Simulation summary

compound & system & theory & remark & result \\
\hline
Cu substituting for Ni at the coincidence interface of Si-terminated NiSi2(111) with N-terminated TiN(111) & one solute atom per 0.88 nm², with TiN strained -2.8% and -2.8% to fit a 7:12 surface-cell match at 10.9° rotation & DFT (r2SCAN) & not checked against measurements; an idealized interface, with no sites tried inside the TiN; the conductor would break within itself first; the fracture surfaces are metastable & bulk-to-free-surface segregation energy of a substitutional solute, bulk NiSi2 to NiSi2 fracture surface (negative ⇒ segregation favoured) -1.54 eV \\
Cl substituting for Si at the coincidence interface of Si-terminated NiSi2(111) with Si-terminated 3C-SiC(111) & one solute atom per 1.13 nm², matched at 9:13 surface cells, rotated by 13.9°, SiC strained by 2.9% and 2.9% & DFT (r2SCAN) & not checked against measurements; an idealized interface, with no sites tried inside the SiC; the conductor would break within itself first; includes a transfer of charge that parted faces wouldn't have & ΔE_seg (substitutional site in bulk NiSi2 → SiC fracture surface, < 0 if bound) -5.28 eV \\